## InN(000-1):H, reaction In(CH3)3(g) + H* → In(CH3)2* + CH4(g) (exchange with a surface group; the molecule's C atom bonds to the surface group's H atom, and the rest of the molecule stays on the surface) at a surface N atom, H on three top atoms in four, 1.30 nm² cell
r2SCAN+rVV10 results
net charge of the reacting N atom from Bader analysis of the transition state: -1.48 e
net charge of the reacting H atom from Bader analysis of the transition state: 0.35 e
net charge of the reacting In atom from Bader analysis of the transition state: 1.35 e
net charge of the reacting C atom from Bader analysis of the transition state: -0.37 e

## clean AlN(000-1)-2×2 with Al adatoms, reaction C3H8(g) → CH(CH3)2* + H* (dissociative adsorption; CH(CH3)2 goes to the Al adatom and H to the N rest atom) at an adatom and the nearest rest atom (bare Al and bare N), 1.00 nm² cell
r2SCAN+rVV10 results
net charge of the reacting N atom from Bader analysis of the transition state: -2.28 e
net charge of the reacting Al atom from Bader analysis of the transition state: 2.43 e
net charge of the reacting C atom from Bader analysis of the transition state: -0.36 e
net charge of the reacting H atom from Bader analysis of the transition state: 0.38 e